{"formula": "Rh3InGe2", "sg": "P63/mmc", "xc": "DFT-r2SCAN", "stiffness matrix element C11 [GPa]": 271, "stiffness matrix element C12 [GPa]": 132, "stiffness matrix element C13 [GPa]": 138, "stiffness matrix element C33 [GPa]": 155, "stiffness matrix element C44 [GPa]": 70.4}